First-principles data

According to DFT-PBEsol, the (11-20) surface of Pb3Se2Te [P-3m1] (4.4 Å film) has a calculated lowest direct band-gap energy E_dir of 1.430 eV. At the optPBE-vdW level, TiTa4Mo5 [P4/mmm] (remark: doubtful: it includes the strain energy of another functional's geometry) shows a ΔEf of -0.2 eV/atom.